Calculated properties

| Crystal | Symmetry | Functional | Heat of formation [eV atom⁻¹] |
|---|---|---|---|
| NiMn4S5 | I4/m | r²SCAN+rVV10 | -1.0 |
| FLi2 | R-3m | r²SCAN+rVV10 | -2.0 |
| Ti2O3(OH)2·2H2O | Pmn2_1 | DFT-r2SCAN | -1.9 |
| BaO2Pd | Cmcm | DFT-r2SCAN | -1.8 |